Calculated properties

crystal  space group  system  method  remark  result
one Ni atom on a free-standing octahedral (1T) SnS2 monolayer missing one S atom from the upper face and a nearest S atom from the lower face  -  where it lands  r2SCAN+rVV10  this method missed its lab check  distance from the sheet's mid-plane 0.68 Å
α-cristobalite SiO2 cut along the (101) plane and hydroxylated to 4.9 Q³ Si–OH groups per nm²  -  etch step (*O)Si(CH3)3 + HCl(g) → *OH + SiCl(CH3)3(g) (HCl breaking the last Si-O back bond), 1.63 nm² cell  rev-vdW-DF2//r2SCAN+rVV10  r2SCAN+rVV10 missed its lab check on barriers  activation energy from the adsorbed state 1.08 eV; ΔE‡ measured from the separated reactants 0.85 eV; E_a,rev (from adsorbed products) 1.11 eV; overall activation barrier including desorption (largest uphill energy difference from any state to a later one) 1.08 eV
Au(100) slab, initially bare, with Br surface coverage of 8.9 atoms per square nanometre  -  removal of one surface atom as AuBr3(g), 1.34 nm² cell  rev-vdW-DF2//r2SCAN+rVV10  not checked against measurements; a rebuilt layer, which a real surface needn't reach; an upper bound  energy cost of removal at the easiest site found, with any ligands abstracted from the surface 2.03 eV
TiCl4 adsorbed on bare TiN(111), ending in Ti  -  coverage 1.08 per nm², intact  r2SCAN+rVV10  partly dissociated, with a bond stretched by over 18%; may include a change of the slab's magnetic state; the slab's magnetism is unchecked; the slab's magnetism is probably much exaggerated; at best metastable, as a reacted form is lower in r2SCAN+rVV10  shortest bond from adsorbate Ti to surface Ti 2.51 Å; shortest bond from adsorbate Cl to surface Ti 2.52 Å; largest Δr(Ti–Cl) upon adsorption 0.573 Å
CoSi  P213  Ti on the Si site  r2SCAN  -  ΔV_rel, 216-site supercell 5.1 Å³; shortest defect–Co distance 2.39 Å; Bader charge of the Ti defect atom 1.41 e
Mg-substituted polar orthorhombic HfO2 with Mg on 3.12% of cation sites and 1.56% of the O sites vacant to compensate it  -  (111) film at +1% biaxial strain, one quasi-random Hf31MgO63 cell, uniform polarization reversal through the tetragonal structure  r2SCAN+rVV10  this method missed its lab check; the tetragonal structure is distorted; real films switch at far lower fields  theoretical intrinsic coercivity from the steepest slope of the polarization-reversal path, forward 16.4 MV/cm; intrinsic coercive field from the maximum slope of the switching path, backward 14.0 MV/cm
amorphous InGaZnO4 of low density (4.75 g/cm³)  -  In atom (bonded to 6 O; 3.64 Å from the defect) at an O vacancy (charge 0; the missing O was bonded to 3 In and 1 Ga; nearest metals In at 2.0 Å, Ga at 2.0 Å, In at 2.2 Å, In at 2.5 Å and Zn at 3.5 Å)  r2SCAN  not checked against measurements; a learned potential made the glass; with the core hole its sign may differ  In 1s binding energy shift without final-state effects, relative to the In average in the defect-free film 0.23 eV; initial-state contribution to the In 1s binding energy shift, referenced to the same atom with no defect present -0.15 eV
bond scission in a free AlH3(NH3) molecule to form AlH3 and NH3  -  -  r2SCAN-D4//ωB97X-D3(BJ)  not checked against measurements  ΔE_diss(0 K) 1.19 eV
perovskite CaHfO3  -  (111) film at -2% biaxial strain, space group P21/c, pseudocubic axes a ≤ b ≤ c, single domain at 0 K and fixed strain  r2SCAN+rVV10 with PBEsol's Born charges and ε∞  not checked against measurements  Tr(ε_static)/3 24.9; static out-of-plane permittivity 27.8; static dielectric constant ε_0 in the a direction 29.9; static dielectric constant along b 22.4; static permittivity ε_c 22.4
In-Ga-Zn oxide (amorphous, 2:3:1 metal atomic ratio)  -  O atom (bonded to 2 In and 1 Ga at 1.82 to 2.26 Å), defect-free, quenched sample 2  r2SCAN  such values missed their lab check; a learned potential made the glass  electric quadrupole coupling constant C_Q of the O-17 nucleus -4.27 MHz; asymmetry η_Q of the quadrupole coupling tensor 0.58
AlH3(NMe3) adsorbed on bare Ru(0001)  -  coverage 0.99 per nm², intact  r2SCAN+rVV10  -  q_ads (Bader, net) 0.85 e; work function shift upon adsorption -2.41 eV
fcc Cu  -  Cr substitutional  PBEsol  this method missed its lab check  relaxation volume 2.8 Å³; biaxial strain coefficient of the formation energy, (111) plane, tensile strain positive -38 meV/%; slope of defect formation energy vs. axial tensile strain, uniaxial stress in the [100] direction -5 meV/%
formation of the W(CO)(NH3)⁻ product ion from gas-phase W(CO)2(NH3)⁻ by CO loss  -  -  ωB97M-V//ωB97X-D3(BJ)  not checked against measurements; spin-contaminated  0 K dissociation energy 2.10 eV
PH3 on Si-terminated MnP-type RhSi(011), axes b < a < c  -  -  RPBE//rev-vdW-DF2  the same calculation in rev-vdW-DF2 missed its lab check  adsorption energy (negative values indicate binding) -0.55 eV
sinoite (Si2ON2)  -  S on the N site, with the pure elements as reservoirs  HSE06  not checked against measurements  formation energy with the Fermi level at midgap 3.73 eV; thermodynamically stable charge state at E_F = E_VBM + E_g/2 1 e; defect formation energy of the +1 charge state for E_F at the valence band edge 0.43 eV; defect formation energy of the -1 charge state for E_F at the valence band edge 9.66 eV; defect formation energy of the -3 charge state for E_F at the valence band edge 20.79 eV
pristine amorphous HfO2  -  reaction Hf(NEtMe)4 → Hf(NEtMe)3* + NEtMe* (Hf(NEtMe)4 = tetrakis(ethylmethylamido)hafnium), 1.19 nm² cell, gas at 10 Pa  transition-state theory on optB88-vdW//r2SCAN+rVV10  r2SCAN+rVV10 missed its lab check on sticking probabilities; crowded by its periodic images; one patch of a glass that a learned potential made  log10 of the back-reaction rate constant in s⁻¹ at 250 °C 1.1; log10 of the probability of reaction per gas-surface collision at 250 °C 0.0